Calculated properties

- HfO2:(Sr,Nb) in the polar Pca2₁ phase, on 3.12% and 6.25% of cation sites respectively, unstressed, disorder represented by a single Hf29Nb2SrO64 quasirandom cell: r2SCAN+rVV10 Bader charge of Nb (average) 2.88 e, Bader charge of Hf (average) 2.73 e, Bader charge of Sr (average) 1.59 e, Bader charge of O (average) -1.35 e